Within B3LYP-D4/C-PCM with no outer waters, [Ta(C6H5O)(OH)5]− in water (octahedral, singlet, ligand bound by 1 phenolic O; ligand, in any protonation state: phenolate) is found to have a bond length from Ta to the ligand's phenolic O of 2.000 Å, a shortest bond length from Ta to hydroxide of 1.975 Å and a longest bond length from Ta to hydroxide of 2.029 Å.